{"formula": "Ru(0001) with 6.0×10¹⁴ cm⁻² Cl adsorbed on the terrace", "case": "etch step *RuO + *Cl → RuOCl(g) (the Ru is an adatom, and takes Cl from the terrace), simulation cell with a 1.01 nm² cross-section parallel to the surface", "xc": "RPBE//r²SCAN+rVV10", "remark": "not checked against measurements; a structure isn't fully relaxed; other bonds change too; the open-shell product is less sure", "overall reaction energy to the desorbed products [eV]": 2.86, "energy cost of releasing the gaseous product from its lowest adsorbed form found [eV]": 3.50}
{"formula": "reaction TiCl4* + SiCl3* → TiCl3* + SiCl4* on Si-terminated C49-TiSi2(021) (axes a < c < b)", "xc": "rev-vdW-DF2", "remark": "this method puts whole depositions too far uphill; the surface itself rearranges", "ΔE_rxn (species adsorbed separately) [eV]": -0.18}
{"formula": "the reaction (CH3)3CNH* → CH3C(CH3)NH* + CH3* on N/Ti-terminated TiN(100)", "xc": "rev-vdW-DF2", "remark": "not checked against measurements", "ΔE_rxn (species adsorbed separately) [eV]": 0.70}
{"formula": "dissociation of adsorbed COH into adsorbed CO and H on Mo(110)", "xc": "rev-vdW-DF2", "remark": "not checked against measurements", "ΔE_rxn (species adsorbed separately) [eV]": -0.84}